Computed values

r2SCAN gives a dilute B dopant in Ti3SiC2 MAX phase an enthalpy of solution of B substituting for C of 0.16 eV, a heat of solution of boron on the carbon sublattice at the solubility limit of 1.35 eV and a change in supercell volume on replacing one carbon atom with boron of 2.6 Å3.
r2SCAN gives a dilute B dopant in TiV2C2 [Immm] an enthalpy of solution of B substituting for C of -0.17 eV, a heat of solution of boron on the carbon sublattice at the solubility limit of 1.42 eV and a change in supercell volume on replacing one carbon atom with boron of 1.9 Å3.
r2SCAN gives a dilute B dopant in ZrNbC2 [R-3m] an enthalpy of solution of B substituting for C of 0.38 eV, a heat of solution of boron on the carbon sublattice at the solubility limit of 1.01 eV and a change in supercell volume on replacing one carbon atom with boron of 2.3 Å3.